Calculated properties

HSE06 hybrid DFT predicts that an oxygen–silicon divacancy (VO–VSi) in sinoite (disilicon dinitride oxide) (charge -1, spin 1/2, about C1 symmetry, nucleus: Si with 1 O at 1.64 Å and 3 N at 1.69 to 1.76 Å, 1.69 Å from the atom with the most spin) has a local spin population from Voronoi analysis of 0.007 electrons, a spin-up minus spin-down s occupation in the atom's PAW sphere of -0.004 electrons, a p-projected spin magnetization within the atom's PAW sphere of -0.005 electrons and a d-projected spin magnetization within the atom's PAW sphere of 0.010 electrons. ωB97M-V//ωB97X-D3(BJ) predicts that the gas-phase dissociation Rh(MeCp)⁻ → Rh + MeCp⁻ (remark: not checked against measurements; a ground state's spin is unsure; an atom's spin-orbit lowering may be too small) has a dissociation energy at 0 K of 2.09 eV. HSE06 hybrid DFT predicts that interstitial H near the interface of amorphous ZrO2 on amorphous Al2O3 (2.2 Å into the amorphous Al2O3 from interface 1, bonded to 1 O at charge +1, bonded to 1 Al at charge -1, Fermi level at the VBM of amorphous ZrO2, against H2 molecules) (remark: one site in one model; not checked against measurements) has an E^f (q = +1) of -3.71 eV and an E^f (q = -1) of 4.39 eV. rev-vdW-DF2//r2SCAN+rVV10 gives the reaction [C4H11OSi]* + Hf(NMe2)4 → NMe2* + [C4H11OSi]Hf(NMe2)3* (Hf(NMe2)4 = tetrakis(dimethylamido)hafnium) at a full inhibitor layer of methoxytrimethylsilane (bound by SiMe3(OMe) → SiC4H11O* + ½ H2; 2.7 per nm²) on W (110), bare (1.48 nm² surface unit cell) (remark: not checked against measurements) a ΔE_rxn (separated reactants → adsorbed products) of 0.92 eV.